Computed values

[r²SCAN] intermetallic Sr₂Au₆Ga₃ in R3̄c: enthalpy of formation = -0.60 eV atom⁻¹
[r²SCAN] Ti6AuSb in Pm-3: enthalpy of formation = -0.41 eV atom⁻¹
[r2SCAN+U] BaYFe2O5 in Pmma: enthalpy of formation = -2.61 eV atom⁻¹
[r²SCAN] intermetallic SmAu₂Zn₉ in I4₁/amd: enthalpy of formation = -0.33 eV atom⁻¹
[r2SCAN+U] magnesium vanadium oxide (MgV₄O₈) in Imm2: enthalpy of formation = -2.52 eV atom⁻¹
[HSE06] Ag4SiO4 in P42/n: enthalpy of formation = -1.02 eV atom⁻¹
[r²SCAN] ordered Mg₀.₂₅Cd₀.₂₅Zn₀.₅O in I4̄2m: enthalpy of formation = -1.81 eV atom⁻¹
[r2SCAN+rVV10] K₃BP₂ in C2/c: enthalpy of formation = -0.54 eV atom⁻¹
[r2SCAN+rVV10] intermetallic Y₅Zn₂Bi in I4/mcm: enthalpy of formation = -0.51 eV atom⁻¹
[r2SCAN+rVV10] Cu2Al2TeS3 in C2: enthalpy of formation = -0.79 eV atom⁻¹
[r2SCAN+rVV10] intermetallic AuCd₃ in P6₃cm: enthalpy of formation = -0.16 eV atom⁻¹
[r²SCAN] Hf₈Ti₂₄N₃₂Se in R3m, no spin: enthalpy of formation = -1.76 eV atom⁻¹